DFT results

r²SCAN gives a neutral O-site vacancy (v_{O}) (4-fold site) in monoclinic Al1 O5 Sr1 V1 (space group C2/c) (supercell size: 32 atoms) a maximum displacement of a host atom from its unrelaxed position of 0.444 Å.

PBEsol predicts that neutral interstitial Zr (Zr_{i}) in monoclinic Se4 V1 Zr1 (space group P2_1) (supercell size: 24 atoms) has a maximum displacement of a host atom from its unrelaxed position of 0.517 Å.

r²SCAN predicts that a neutral interstitial N atom (N_{i}) in cubic Ba2 Mg1 O6 Sb1 (space group Fm-3m) (supercell size: 30 atoms) has a maximum displacement of a host atom from its unrelaxed position of 0.505 Å.

PBEsol gives a neutral Mg interstitial in MgZn5SeTe5 (space group P3m1) (36-atom cell) a maximum displacement of a host atom from its unrelaxed position of 0.795 Å.

r²SCAN predicts that a neutral Nb interstitial in TaNbC2 (space group P-6m2) (32-atom cell) has a maximum displacement of a host atom from its unrelaxed position of 0.163 Å.

r²SCAN predicts that a neutral O interstitial in TaW3MoN5 (space group P3m1) (40-atom cell) has a maximum displacement of a host atom from its unrelaxed position of 0.715 Å.

r²SCAN+rVV10 gives neutral interstitial Nb (Nb_{i}) in trigonal C1 Nb2 Se2 (space group P-3m1) (supercell size: 35 atoms) a maximum displacement of a host atom from its unrelaxed position of 0.085 Å.

r²SCAN predicts that neutral interstitial Ca (Ca_{i}) in trigonal Ca1 Cu2 Mg1 P2 (space group P-3m1) (supercell size: 24 atoms) has a maximum displacement of a host atom from its unrelaxed position of 3.054 Å.

HSE06 predicts that neutral interstitial Ba (Ba_{i}) in monoclinic Ba1 Cs2 Sn2 Te4 (space group C2/m) (supercell size: 27 atoms) has a maximum displacement of a host atom from its unrelaxed position of 1.548 Å.

r²SCAN+D3(BJ) predicts that neutral interstitial O (O_{i}) in monoclinic Br4 O1 Rb1 V1 (space group C2) (supercell size: 28 atoms) has a maximum displacement of a host atom from its unrelaxed position of 1.059 Å.

r²SCAN gives a neutral interstitial B atom (B_{i}) in cubic Ir1 Ti3 (space group Fm-3m) (supercell size: 32 atoms) a maximum displacement of a host atom from its unrelaxed position of 0.506 Å.

r²SCAN gives a neutral interstitial H atom (H_{i}) in monoclinic As4 Ga6 N1 Sb1 (space group Cm) (supercell size: 36 atoms) a maximum displacement of a host atom from its unrelaxed position of 0.885 Å.